{"formula": "WVS₄", "sg": "No. 187", "case": "Ta_V, 1 in every 4 substituted", "xc": "rev-vdW-DF2", "density of states within about 0.4 eV of the Fermi energy [states/eV per atom]": 0.320, "spin polarization near the Fermi level [%]": -13.80, "cell spin magnetic moment [μ_B]": 2.588, "largest on-site spin moment [μ_B]": 0.683}
{"formula": "CrB-type NbB", "sg": "Cmcm", "xc": "GGA-PBEsol", "density of states within about 0.4 eV of the Fermi energy [states/eV per atom]": 0.244}